Simulation summary

cubic SrF₂, P = 8 GPa; GGA-PBE; lowest optical phonon at the zone centre (negative if imaginary): 249.3 cm⁻¹; mean electronic relative permittivity: 2.288 [lab value: SrF2 (fluorite, Fm-3m) at ambient pressure: electronic permittivity = 2.08]